SnBi2Sb2 (space group R-3m) / r²SCAN+rVV10 / modulus of elasticity in shear 24 GPa / elastic modulus (E) 64 GPa
ScOs4B4 (space group I41/acd) / PBEsol / modulus of elasticity in shear 124 GPa / elastic modulus (E) 326 GPa